Compound	Space group	System	Functional	Remark	Result
(0001) rhombohedral Sc2CO surface	R-3m, #166	-	DFT-r2SCAN	-	workfunction 4.1 eV
orthorhombic Co7Ge2	Cmcm, #63	-	DFT-r2SCAN	-	mean atomic volume 11 Å³ per atom
triclinic Al15Sn8O28(PO4)	P1, #1	(001) facet	DFT-r2SCAN	may be polar	surface energy γ 0.8 J/m^2
(010) orthorhombic Cu2BeSiTe4 surface	Pmn21, #31	-	r²SCAN+rVV10	-	surface energy γ 0.4 J/m^2
(101) orthorhombic ZrNi2Zn3 surface	Imm2, #44	ISPIN = 1	DFT-r2SCAN	-	surface energy γ 1.6 J/m^2
trigonal Ca3Mg2Cu2As4	P-3m1, #164	-	DFT-r2SCAN	-	magnetic moment per atom 0.0 μ_B/atom
hexagonal KGa2Mo6N9	P-6, #174	-	DFT-r2SCAN	-	calculated density 6.57 g/cm^3; energy above the convex hull of competing phases 211 meV per atom; cohesive energy E_c 5.01 eV atom⁻¹; D(E_F) 0.27 per eV per atom
tetragonal CsRh4Pd4Zn2As4	P4/mmm, #123	-	optB86b-vdW	-	formation energy per atom -0.5 eV atom⁻¹
trigonal Zn2Hf4N3	P-3m1, #164	-	DFT-r2SCAN	-	formation energy per atom -1.3 eV atom⁻¹
Sb4As2Te3	P-3m1	-	r²SCAN+D4	-	calculated density 6.36 g/cm^3; energy above the convex hull of competing phases 36 meV per atom; D(E_F) 0.06 per eV per atom
LiMgAl4V6O16	R3m	-	DFT-r2SCAN	-	shear modulus μ 88 GPa; Young's modulus of elasticity 230 GPa
Sr3BN3	P4/mmm	-	r²SCAN+rVV10	-	shear modulus μ 20 GPa; Young's modulus of elasticity 54 GPa
tetragonal Ca2MgCrN4	I-4, #82	-	r²SCAN+rVV10	-	calculated density 3.32 g/cm^3; energy above the convex hull of competing phases 133 meV per atom; cohesive energy E_c 4.64 eV atom⁻¹
Hf2ZrTa2FeOs6Ir3Al5	P1	-	DFT-r2SCAN	-	calculated density 15.02 g/cm^3; energy above the convex hull of competing phases 46 meV per atom; cohesive energy E_c 7.08 eV atom⁻¹
orthorhombic ReCoP	Pnma, #62	-	DFT-r2SCAN	-	calculated density 13.04 g/cm^3; energy above the convex hull of competing phases 83 meV per atom; cohesive energy E_c 5.52 eV atom⁻¹; D(E_F) 0.35 per eV per atom
tetragonal MnPd12Bi3	P4/mmm, #123	-	DFT-r2SCAN	-	calculated density 12.22 g/cm^3; energy above the convex hull of competing phases 4 meV per atom; cohesive energy E_c 3.98 eV atom⁻¹; D(E_F) 0.25 per eV per atom
tetragonal CuZnS2	I-42d, #122	-	DFT-r2SCAN	-	mean atomic volume 18 Å³ per atom
(100) cubic LiMgCuAl surface	F-43m, #216	-	DFT-PBEsol	-	surface energy γ 1.2 J/m^2
tetragonal CaYO2	P4/mmm, #123	-	DFT-PBEsol	-	surface energy of the most stable facet and termination 0.57 J/m^2; WF of the most easily formed facet in its most stable termination 2.86 eV
Ru4Ga3As3	C222	-	r²SCAN+rVV10	-	formation energy per atom -0.3 eV atom⁻¹
triclinic CsY3In2Se6	P-1, #2	-	r²SCAN+rVV10	-	calculated density 4.91 g/cm^3; cohesive energy E_c 4.63 eV atom⁻¹
cubic TiCo2Be	Fm-3m, #225	-	DFT-r2SCAN	-	shear modulus μ 127 GPa; Young's modulus of elasticity 317 GPa
trigonal CoTe2	P-3m1, #164	-	r²SCAN+rVV10	-	shear modulus μ 25 GPa; Young's modulus of elasticity 65 GPa
CmC6	Cmcm	-	DFT-r2SCAN	-	mean atomic volume 12 Å³ per atom
hexagonal Pb2Sc14N10S3	P-6m2, #187	-	DFT-r2SCAN	-	magnetic moment per atom 0.0 μ_B/atom
orthorhombic YAlO3	Pnma, #62	-	DFT-r2SCAN	without LO-TO splitting	ω_max(Γ) 735 cm⁻¹
monoclinic TlBi5B10O24	P21, #4	-	r²SCAN with spin-orbit coupling	-	r²SCAN spin-splitting energy ΔE at the VBM 4 meV; coefficient of the k-linear term in the valence-band-edge spin splitting calculated with r2SCAN 0.04 eV Å; proportion of Rashba-type spin texture at the VB edge calculated with r²SCAN 0.00 %; CB-edge spin splitting Δ_c from r2SCAN 75 meV; valley splitting energy at the top of the valence band with the r2SCAN meta-GGA 0.000 meV
Na2AuTaO4	C2/c	-	DFT-HSE06	-	formation energy per atom -2.0 eV atom⁻¹
tetragonal K2LiPtF5	P4/mmm, #123	-	r²SCAN+rVV10	-	calculated density 4.97 g/cm^3; cohesive energy E_c 4.07 eV atom⁻¹
orthorhombic Ba2MgO3	Immm, #71	-	DFT-r2SCAN	-	magnetic moment per atom 0.0 μ_B/atom
Y4(P2Se6)3	P321	-	DFT-HSE06	-	theoretical energy gap 2.3 eV
(102) orthorhombic Co5Si surface	Pmmn, #59	-	DFT-r2SCAN	-	workfunction 5.0 eV